GGA-PBE run on WHfO4 (Cmmm) finished: atomic volume = 12.2 Å^3/atom
MEAM (force field) run on dhcp aluminum, under biaxial strain of +1% in the (0001) plane (remark: without LO-TO splitting) finished: highest-frequency Γ mode without LO–TO splitting = 310 cm-1